Simulation summary

According to r²SCAN, monoclinic Sr2Ca2Ru5Os3As8 (space group P2) has a calculated band gap of 0.0 eV.

At the r²SCAN level, orthorhombic Sr3Nb2As4 (space group Pmn21) shows a calculated band gap of 0.0 eV.

At the r2SCAN+U level, hexagonal LuCuO3 (space group P63cm) shows a calculated band gap of 0.0 eV.

According to HSE06, orthorhombic K2NiAs2 (space group Cmcm) has a calculated band gap of 1.4 eV.